1. Ta₅V₂C₆Si (R3m, rhombohedral), (0001)-plane biaxial strain: +1%: r²SCAN V/N 11.5 Å³ per atom
2. GeAs₂Te₄ (I4̄m2, tetragonal), P = 2 GPa: GGA-PBEsol a-axis lattice constant 5.695 angstrom, lattice parameter c 11.35 angstrom, calculated density 6.612 g cm⁻³, avg. NN distance rNN 2.837 angstrom, mean As-site bond distance (CN = 6) 2.848 angstrom [experimental value: GeAs2Te4 (trigonal, R-3m) at ambient pressure: density 6.26 g/cm³ (X-ray density)]
3. ferroelectric LiTaO3 (R3c), +1.2% biaxial strain in the (0001) plane: GLLB-SC (remark: doubtful) conduction-band effective mass 1.26 m_0
4. BiNbC₂ (P6₃mc, hexagonal): r²SCAN mean density of states in a window of roughly ±0.2 eV centred on EF 0.166 states/eV per atom
5. W₃TaSi₅ (Cm, monoclinic): optB88-vdW E_f -0.08 eV atom⁻¹
6. Hf₂TiO₆ (Immm, orthorhombic), same cell size and shape as Hf₂ZrO₆: GGA-PBEsol avg. NN distance rNN 2.156 angstrom, mean Ti-site bond distance (CN = 8) 2.151 angstrom
7. BaRuO₃ (Cmmm, orthorhombic), same cell size and shape as SrRuO₃: HSEsol theoretical band gap 0.00 eV
8. SnSi2CGe2 (Cm), +1.2% biaxial strain in the (001) plane: r²SCAN a-axis lattice constant 12.71 angstrom, lattice constant b 3.726 angstrom, lattice parameter c 5.352 angstrom, calculated density 4.795 g cm⁻³, avg. NN distance rNN 2.152 angstrom, shortest Si nearest-neighbour distance 1.901 angstrom